Calculated properties

compound; space group; case; theory; remark; isotropic ¹³⁷Ba hyperfine coupling a [MHz]; anisotropic ¹³⁷Ba hyperfine parameter b (A∥ = a + 2b) [MHz]
monoclinic HfO2; P21/c; F_O–Ba_Hf center, charge 0, spin 1/2, on the O site with 3 Hf at a mean 2.08 Å, about C1 symmetry, nucleus: Ba with 1 F at 2.40 Å and 7 O at 2.40 to 3.25 Å, part of the defect, 4.43 Å from the atom with the most spin; hybrid DFT (HSE06); "this charge is never the stable one; the isotropic part lacks core polarization"; 84.4; 27.6